Simulation summary

rhombohedral SrSn3 (space group #166) by DFT (r2SCAN) -> B0 29 GPa